| Formula | Case | Functional | Remark | Minimum segregation energy over all sites, relative to a substitutional site in bulk W (negative if bound) [eV] |
|---|---|---|---|---|
| sigma-9 (221)[1$\bar{1}$0] symmetric tilt grain boundary in bcc W containing Cl | solute concentration at the boundary of 1 atom/0.90 nm² | r2SCAN | this method missed its lab check | -3.49 |